Simulation summary

rSCAN gives KAgPo [P4/nmm] a calculated energy band gap of 0.5 eV. vdW-DF2 gives Mg₂Cd₃SeTe₄ [R3m] a m_e* of 0.09 m_e. DFT-PBEsol predicts that Mn₂SnTe₄ [Cmmm] (remark: not the ground state) has an average volume per atom of 26 Å³/atom. PBE0 gives AsNO [Cc] an average volume per atom of 15 Å³/atom.